compound; space group; system; theory; remark; RPBE adsorption energy of N [eV]
monoclinic Dy5SiS5; Cm; (10-1) slab; RPBE; -; -0.61
AuCu3-type In3Y; Pm-3m; (111) slab; RPBE; -; 0.50
Ca4In2N; I41/amd; -; RPBE; −0.55 eV on another face; -0.30
monoclinic hafnium zirconium oxide HfZrO; P2_1/c; (011) slab; RPBE; -; -2.87
hexagonal lithium copper phosphide Li2CuP; P6_3/mmc; (0001) slab; RPBE; -; 1.43
orthorhombic Ca2Pd2Cd intermetallic; Immm; (001) slab; RPBE; -; 0.83
cubic Fe5Co3 intermetallic; Im-3m; (110) slab; RPBE; -; -0.57
rhombohedral Fe3Co2Al3 intermetallic; R3m; (11-20) slab; RPBE; -; -0.74